Computed values

r2SCAN+rVV10 predicts that a surface O atom (bonded to 2 Al, and to Zr of the adsorbate; accepting an H bond from O; level with the adsorbate-free surface's top heavy atom) beside the adsorbed product of the step O-H* + Zr(NEtMe)4 → O-Zr(NEtMe)3* + HNEtMe on hydroxylated α-Al2O3(0001), with 15.3 bridging OH per nm² (coverage 0.73 per nm²) (remark: the product may have lower forms) has a shortest bond length O-Al of 1.79 Å, a longest bond length O-Al of 1.88 Å, a bond length O-Zr (to the adsorbate) of 2.07 Å and a hydrogen-bond length from H to its acceptor (accepted from O) of 2.13 Å.